{"formula": "N2H8Se2", "sg": "Amm2, orthorhombic", "xc": "r²SCAN+rVV10", "mean atomic volume [Å³ per atom]": 12.3}